According to PBE, a nanosheet of As₄S₃Se₃ (remark: doubtful) has an ionization potential of 5.2 eV. According to PBEsol, the (100) surface of PbBr2 in P42/mnm (10.6 Å film) has an ionization potential of 6.5 eV. At the HSE06@PBE level, the (010) surface plane of SnGeO₄ in Cmmm, orthorhombic (film 13.1 angstroms in thickness) shows an ionization potential of 8.8 eV. According to HSE06@PBE, a nanosheet of CaAsTe₃ in R3̄, rhombohedral (layer count 2) has an ionization potential of 5.9 eV.